Calculated properties

[GGA-PBEsol] MgZnO2 (Amm2), neutral O interstitial, under -0.5% of biaxial strain in the (10-10) plane, 32-atom cell, from the pure elements: formation energy = 1.71 eV